DFT results

1. Nb2SC MAX phase (P63/mmc), neutral He interstitial, 32-atom cell, from the pure elements: rSCAN (remark: doubtful: it includes the strain energy of another functional's geometry) formation energy 3.40 eV
2. calcium titanium oxide (R-3), neutral O interstitial, 40-atom supercell, elemental reference states: PBEsol formation energy 0.98 eV
3. Zr2S3 (C2/m), neutral Zr-site vacancy (site 3 of 3), 30-atom host supercell, S-rich regime: r2SCAN+D3(BJ)-ATM formation energy -1.93 eV
4. In8N5As3 (P3m1), neutral In-site vacancy (site 4 of 8), 48-atom supercell, elemental reference states: PET-OMat-S (machine-learned potential) formation energy -0.58 eV
5. PdPt6Mo (P4/mmm), neutral Mo-site vacancy, 32-atom supercell, elemental reference states: HSE06 (remark: doubtful: it includes the strain energy of another functional's geometry) formation energy 1.82 eV
6. Sn2ScLa9 (P4/mmm), neutral La-site vacancy (site 3 of 4), 24-atom supercell, elemental reference states: r2SCAN formation energy 1.02 eV
7. Nb2Si3C5 (P3m1), neutral C-site vacancy (site 2 of 5), 40-atom supercell, elemental reference states: PBEsol formation energy 1.49 eV
8. VInBaF6 (P3m1), neutral vanadium interstitial, 27-atom supercell, elemental reference states: r2SCAN+D3(BJ)-ATM formation energy 0.54 eV
9. Ni6Co2SiGe3 (Pm), neutral Co-site vacancy (next to 5 Ge and 8 Ni), 24-atom supercell, elemental reference states: PBEsol formation energy 0.46 eV
10. GaTlO2 (Ima2), neutral Ar interstitial, 32-atom supercell, elemental reference states: SOGGA (remark: doubtful: it includes the strain energy of another functional's geometry) formation energy 3.32 eV
11. Ni4RhTa (F-43m), neutral antisite Ta on the Ni sublattice, 24-atom supercell, elemental reference states: MACE-MPA-0 (machine-learned potential) formation energy 0.24 eV
12. In2Hf (P4/mmm), neutral C interstitial, 24-atom host supercell, Hf-rich regime: r2SCAN formation energy -0.37 eV
13. Zr2MoSi2 (P4/mbm), neutral Mo vacancy, 30-atom cell, from the pure elements: SevenNet-0 (machine-learned potential) formation energy 1.72 eV
14. MnIn3Mg2S8 (R-3m), neutral S interstitial, 28-atom supercell, elemental reference states: PBEsol formation energy 0.94 eV
15. Zn4Pt2La3 (C2/m), neutral O interstitial, 27-atom supercell, elemental reference states: N12 (remark: doubtful: it includes the strain energy of another functional's geometry) formation energy -3.98 eV
16. Zn3Sc4Si (R-3m), neutral antisite Sc on the Zn sublattice (next to 8 Sc, 3 Si and 3 Zn), 32-atom supercell, elemental reference states: PBEsol formation energy 1.32 eV
17. Li4NpO5 (I4/m), neutral Li interstitial, 30-atom cell, from the pure elements: r2SCAN (remark: doubtful: it includes the strain energy of another functional's geometry) formation energy -0.60 eV
18. Mg3Au2Zn2 (Cmmm), neutral H interstitial, 28-atom cell, from the pure elements: r2SCAN formation energy 0.56 eV
19. SrLaPSe (R3m), neutral Sr-on-La antisite, 28-atom cell, from the pure elements: PBEsol formation energy 1.66 eV
20. AlIn5As4Sb2 (P3m1), neutral antisite In on the As sublattice (site 2 of 4), 36-atom supercell, elemental reference states: r2SCAN+D4 (remark: doubtful: it includes the strain energy of another functional's geometry) formation energy 2.41 eV
21. SrCeN2 (R-3m), neutral H interstitial, 28-atom cell, from the pure elements: PET-OMat-S (machine-learned potential) formation energy 0.03 eV
22. Ni5Pt3 (Cmmm), neutral Pt-site vacancy (next to 10 Ni and 2 Pt), 32-atom host supercell, Pt-rich regime: PBEsol formation energy 1.95 eV
23. BaMnS2O8 (P321), neutral Li interstitial, 36-atom cell, from the pure elements: r2SCAN formation energy 0.93 eV
24. AuPd3Ca2Si4 (P-4m2), neutral Pd-site vacancy (site 1 of 3), 40-atom supercell, elemental reference states: SevenNet-l3i5 (machine-learned potential) formation energy 1.88 eV
25. In2Pt8P (P4/mmm), neutral In interstitial, 33-atom supercell, elemental reference states: r2SCAN formation energy 2.86 eV
26. D019 YMg3, neutral antisite Mg on the Y sublattice, 24-atom host supercell, Y-rich regime: HSE06 (remark: doubtful: it includes the strain energy of another functional's geometry) formation energy 0.91 eV
27. Al2AuAgO4 (P-6m2), neutral antisite Ag on the Al sublattice, 32-atom supercell, elemental reference states: HSE06 (remark: doubtful: it includes the strain energy of another functional's geometry) formation energy 10.20 eV
28. FrAsSe3 (P21), neutral antisite Se on the As sublattice, 30-atom supercell, elemental reference states: r2SCAN formation energy 1.09 eV
29. Sc3Pd12Sb (P4/mmm), neutral Pd vacancy (site 5 of 5), 32-atom cell, from the pure elements: r2SCAN+SOC (remark: doubtful: it includes the strain energy of another functional's geometry) formation energy 1.31 eV
30. In3Ga2Al3P8 (Pm), neutral O interstitial, 32-atom cell, from the pure elements: PBEsol formation energy -2.08 eV
31. Cu9LaSr2 (C2/m), neutral Cu-site vacancy (site 1 of 3), 36-atom supercell, elemental reference states: HSE06 (remark: doubtful: it includes the strain energy of another functional's geometry) formation energy 0.75 eV
32. Sc4SbTe3 (Cmmm), neutral Sc interstitial, 32-atom supercell, elemental reference states: LDA (remark: doubtful: it includes the strain energy of another functional's geometry) formation energy 2.02 eV